[r2SCAN+rVV10] zinc-blende AlAs in F-43m, Fe substituting for Al, 1 in 27: substitution energy = 2.08 eV
[PET-OMat-S (machine-learned potential)] hexagonal Cu₃Sn in P6₃/mmc, platinum atom occupying a tin lattice site, 1 in every 6 substituted: substitution energy = -0.33 eV